Computed values

orthorhombic Ba2LaGaTe5 (Cmc2_1, #36) was studied in hybrid DFT (HSE06), where its calculated min. direct gap equals 1.02 eV, its calculated band gap including spin-orbit coupling equals 0.78 eV and its calculated minimum direct band gap with spin-orbit coupling equals 0.78 eV. Within DFT (r2SCAN), orthorhombic GdPt (Pnma, #62) is found to have an Im ε_inter at ħω = 3 eV of 15 and an Im ε_inter at ħω = 5 eV of 8.2. Within DFT (r2SCAN), tetragonal K2SrTa2O7 (I4/mmm, #139) is found to have an average Bader charge of K of 0.85 e, an average Bader charge of Sr of 1.64 e, an average Bader charge of Ta of 2.99 e and an average Bader charge of O of -1.33 e. Within hybrid DFT (HSE06), monoclinic Ca12Co7FeO24 (P2, #3) is found to have a largest sphere-integrated Fe moment magnitude of 3.98 μ_B, a largest sphere-integrated Co moment magnitude of 3.02 μ_B and a largest sphere-integrated O moment magnitude of 0.16 μ_B. Within r2SCAN+U, monoclinic Co3Mn5O16 (Cm, #8) is found to have a formation enthalpy of -1.4 eV/atom. Nb5B6 (Cmmm) was studied in DFT (r2SCAN), where its C44 equals 233 GPa, its C55 equals 251 GPa and its C66 equals 203 GPa. trigonal Sr3P2 (P-3m1, #164) was studied in r2SCAN+rVV10, where its bulk modulus K equals 36 GPa. trigonal Ta3SeCl7 (P3m1, #156) was studied in r2SCAN+rVV10, where its electron DOS effective mass equals 5.0 m_e, its effective density of states in the conduction band at room temperature equals 2.8e+20 cm^-3, its energy separation to the next conduction band equals 0.99 eV, its effective mass (holes) equals 8.4 m_e, its hole density-of-states effective mass equals 11 m_e and its effective density of states at the valence band edge at room temperature equals 8.5e+20 cm^-3. cubic Ba2PuOsO6 (Fm-3m, #225) was studied in DFT (r2SCAN), where its magnetization M equals 0.0 μB/atom. Within DFT (r2SCAN), tetragonal CrNi2Cu (P4/mmm, #123) is found to have an average Bader charge of Cr of 0.65 e, an average Bader charge of Ni of -0.32 e and an average Bader charge of Cu of 0.00 e. tetragonal Ni3In (I4/mmm, #139) was studied in DFT (r2SCAN), where its electric field gradient V_zz at In equals -0.85 ×10²¹ V/m², its In-site field-gradient asymmetry parameter equals 0.12, its magnitude of the In quadrupole coupling constant equals 15.9 MHz and its maximum indium nuclear quadrupole resonance (NQR) frequency equals 2.65 MHz. Within DFT (r2SCAN), orthorhombic YNiIn (Pnma, #62) is found to have an Im ε_inter at ħω = 0.5 eV of 58, an Im ε_inter at ħω = 0.75 eV of 51, an Im ε_inter at ħω = 1 eV of 37, an Im ε_inter at ħω = 1.25 eV of 29, an Im ε_inter at ħω = 1.5 eV of 20 and an Im ε_inter at ħω = 2 eV of 20. Within DFT (r2SCAN), orthorhombic Ca2LaCu4Si4 (Immm, #71) is found to have an Im ε_inter at ħω = 3 eV of 9.6 and an Im ε_inter at ħω = 5 eV of 7.5. monoclinic Cs2H2Te (C2/c, #15) was studied in r2SCAN+rVV10, where its occupation n_5p per Te atom equals 5.4 and its occupied Te 5p band centre relative to the VBM equals -0.28 eV. Within hybrid DFT (HSE06), trigonal HgInZrI6 (P312, #149) is found to have a largest sphere-integrated In moment magnitude of 0.24 μ_B and a largest sphere-integrated Zr moment magnitude of 0.20 μ_B. trigonal SrSnGe (P3m1, #156) was studied in DFT (r2SCAN), where its Im ε_inter at ħω = 0.5 eV equals 9.1, its Im ε_inter at ħω = 0.75 eV equals 7.4, its Im ε_inter at ħω = 1 eV equals 7.9, its Im ε_inter at ħω = 1.25 eV equals 8.9, its Im ε_inter at ħω = 1.5 eV equals 8.2 and its Im ε_inter at ħω = 2 eV equals 19. Within hybrid DFT (HSE06), AgTiF6 (P-1) is found to have a calculated min. direct gap of 2.98 eV. Within DFT (r2SCAN), CoPt3 (Cmmm) is found to have an average Bader charge of Co of 0.70 e and an average Bader charge of Pt of -0.23 e. Within DFT (r2SCAN), CrAlSi (Fdd2) is found to have an Im ε_inter at ħω = 0.5 eV of 16, an Im ε_inter at ħω = 0.75 eV of 12, an Im ε_inter at ħω = 1 eV of 19, an Im ε_inter at ħω = 1.25 eV of 26, an Im ε_inter at ħω = 1.5 eV of 21 and an Im ε_inter at ħω = 2 eV of 16. rhombohedral MgCr2SnSe6 (R3, #146) was studied in DFT (r2SCAN), where its average volume per atom equals 22 Å³ per atom. Within DFT (r2SCAN), Rb2Pb(SeO4)2 (R-3m) is found to have a r2SCAN gap without SOC of 4.29 eV. Within DFT (r2SCAN), cubic Rb2GdIrO6 (Fm-3m, #225) is found to have a magnitude of the Gd quadrupole coupling constant of 8.95 MHz, a maximum gadolinium nuclear quadrupole resonance (NQR) frequency of 4.47 MHz, an electric field gradient V_zz at O of 6.59 ×10²¹ V/m², an O-site field-gradient asymmetry parameter of 0.08, a magnitude of the O quadrupole coupling constant of 4.08 MHz and a maximum oxygen nuclear quadrupole resonance (NQR) frequency of 1.22 MHz. Within DFT (r2SCAN), monoclinic Ba6IrAg3 (P2_1/c, #14) is found to have an average volume per atom of 42 Å³ per atom. Within DFT (r2SCAN), monoclinic La5Ir2Zn5 (C2/m, #12) is found to have an unscreened plasma frequency of 2.71 eV, a √⟨v_F²⟩ of 2.82 ×10⁵ m/s, a ρλ of 20.3 ×10⁻¹⁶ Ω m², a lowest plasma frequency ω_p of 2.48 eV, an ω_p,max of 3.06 eV and a resistivity × MFP along the best axis of 16.5 ×10⁻¹⁶ Ω m².